Calculated properties

When triclinic Li₂HgGeS₃Se (P1, no. 1) (P1 configuration, 67% heteroatomic pairs) is calculated with DFT (r2SCAN), the V/N is 22 Å3/atom.
We ran DFT (PBEsol) on trigonal NaLiCuF₆ (P-31c, no. 163) and found that its V/N is 12 Å3/atom.
We ran PET-OMat-S (machine-learned potential) on cubic Sc₄NiPt₃Cu₄Sn₄ (P-43m, no. 215) (biaxial ε∥ = +3%, (001) plane) and found that its V/N is 17 Å3/atom.
When L12 AgCu₃ is calculated with DFT (r2SCAN), the V/N is 13 Å3/atom.